Calculated properties

Task: estimate the r2SCAN meta-GGA result for D1a Ni$_4$W (uniaxial strain ε = -1% along [100]) (remark: without LO-TO splitting).
Answer: highest zone-center phonon 272 cm-1

When LiTaO3 (R3c) at ambient pressure is measured, the smallest direct gap is 4.9 eV (298 K).
Q: What does HSE06 hybrid DFT give for ferroelectric lithium tantalate in R3c (at 10 GPa)?
A: The calculated smallest direct gap is 5.711 eV.

Q: What does GGA-PBEsol give for CrB-type yttrium monosilicide (uniaxial strain ε = -3% along [010])?
A: The volume is 20.6 Å³/atom.

Task: estimate the GGA-PBEsol result for Ba4BiAsO8 in Cmmm (-1.5% uniaxial strain along [100]).
Answer: volume 16.3 Å³/atom

Task: estimate the AM05 result for Ni$_3$Pt in R-3m.
Answer: density of states within about 0.4 eV of the Fermi level 1.562 states/eV per atom, spin polarisation near the Fermi level -51.35 % and largest spin moment on one atom 0.661 μB

Q: What does r2SCAN meta-GGA give for AuAgNa$_2$Te$_2$ in P-6m2?
A: The density is 6.307 g/cm³, the mean distance to the nearest neighbour is 2.950 Å, the lattice constant a is 4.702 Å, the lattice constant c is 8.334 Å and the mean distance from the Na site to its 12 nearest neighbours is 3.422 Å.

Task: estimate the MACE-MPA-0 (machine-learned potential) result for Pd$_4$W in I4/mmm.
Answer: bulk modulus 194 GPa

Task: estimate the PET-OMat-S (machine-learned potential) result for Ru$_2$LaGeAs in I4mm.
Answer: bulk modulus 115 GPa

Task: estimate the HSE06 hybrid DFT result for PbFe$_2$O$_4$ spinel (remark: not the ground state; doubtful).
Answer: calculated band gap 1.06 eV

Task: estimate the r2SCAN meta-GGA result for InGa6N4Sb3 in Cm.
Answer: lowest optical phonon at the zone centre (negative if imaginary) 37.19 cm⁻¹

Q: What does HSE06 hybrid DFT give for Cu2ZnSiS2Se2 in Fmm2 (-3% biaxial strain in the (001) plane) (remark: without LO-TO splitting)?
A: The highest zone-center phonon is 497 cm-1.

Task: estimate the r2SCAN+SOC result for La2Y2O4TeSe in Amm2 (+1% biaxial strain in the (001) plane).
Answer: calculated smallest direct gap 2.400 eV

Task: estimate the GGA-PBEsol result for Zn4SSe2Te in I-42m (-3% uniaxial strain along [001], other dimensions held).
Answer: calculated smallest direct gap 1.349 eV

Task: estimate the r2SCAN meta-GGA result for ordered In$_{0.5}$Al$_{0.5}$P in P3m1 (under biaxial strain of +3% in the (0001) plane).
Answer: energy relative to the unstrained cell 20.95 meV/atom and mean in-plane stress, positive in tension 4.671 GPa

Task: estimate the r2SCAN meta-GGA result for AuSr$_2$P in R3m.
Answer: electron effective mass 0.40 m_e

Q: What does DD-r2SCANH give for mercuric fluoride in P3m1?
A: The calculated smallest direct gap is 3.779 eV.

Task: estimate the PET-OMAD-S (machine-learned potential) result for Zn$_6$S$_5$Se in C2/m.
Answer: formation energy -0.53 eV/atom

Task: estimate the r2SCAN+rVV10 result for MgLuScIn in F-43m.
Answer: density of states within about 0.2 eV of the Fermi level 0.681 states/eV per atom and mean Fermi velocity 3.485 10⁵ m/s

Q: What does HISS give for VFe4AlSi2 in R-3m (-2.25% biaxial strain in the (10-10) plane, other dimensions held)?
A: The calculated smallest direct gap is 2.266 eV, the energy relative to the unstrained cell is 25.16 meV/atom and the mean in-plane stress, positive in tension is -18.39 GPa.

Q: What does LDA+SOC give for Fr$_2$Se$_2$S in Cmc2$_1$ (remark: doubtful: it includes the strain energy of another functional's geometry)?
A: The energy of mixing from Fr2Se3 and Fr2S3 in the Cmc21 structure is 31.04 meV/atom.

Task: estimate the PET-OMat-S (machine-learned potential) result for Pt$_3$Na$_2$Se$_4$ in Fmmm (remark: doubtful: it relaxed to a cell whose proportions differ from the given one's by over 8%; without LO-TO splitting).
Answer: highest zone-center phonon 231 cm-1

Task: estimate the HSE06 hybrid DFT result for Ga$_6$PAs$_5$ in C222.
Answer: calculated smallest direct gap 1.588 eV

Q: What does r2SCAN meta-GGA give for Al$_3$PAsSb in Cm (remark: doubtful)?
A: The hole mass (harmonic mean over directions) is 0.405 m_e.

Task: estimate the HSE06+D3(BJ) result for La$_4$Te$_3$SeCl$_4$ in Fmm2.
Answer: formation energy -2.18 eV/atom

Task: estimate the vdW-DF2 result for CdSrO₂ in R3̄m.
Answer: formation energy -2.21 eV/atom

Task: estimate the r2SCAN meta-GGA result for NiAuSn4 in P4/mmm.
Answer: volume 22.7 Å³/atom

Q: What does HISS give for GaLa$_2$Te in P4/mmm?
A: The elastic constant C44 is 18.33 GPa.

Q: What does PET-OMat-S (machine-learned potential) give for CaBi in P63/mmc (+1.6% biaxial strain in the (0001) plane, other dimensions held)?
A: The energy relative to the unstrained cell is 4.707 meV/atom and the mean in-plane stress, positive in tension is 1.268 GPa.

Task: estimate the r2SCAN+D3(BJ)-ATM result for ordered Hg$_{0.25}$Zn$_{0.75}$S$_{0.25}$Te$_{0.75}$ in R3m.
Answer: formation energy -0.48 eV/atom

Task: estimate the r2SCAN+D3(BJ) result for KTe in Pbam (remark: doubtful).
Answer: mean electronic relative permittivity 6.485 and long-wavelength refractive index (mean over directions) 2.547

Q: What does r2SCAN meta-GGA give for CaLa2SnO6 in R3?
A: The elastic constant C13 is 70.82 GPa, the elastic constant C33 is 95.97 GPa, the elastic constant C44 is 60.37 GPa, the Poisson's ratio (Hill average) is 0.282, the longitudinal speed of sound in a polycrystal is 5.410 km/s and the transverse speed of sound in a polycrystal is 2.982 km/s.

Q: What does PET-OMAD-S (machine-learned potential) give for ordered Ta$_{0.5}$Nb$_{0.5}$As$_{0.5}$Sb$_{0.5}$ in Pc?
A: The bulk modulus is 154 GPa.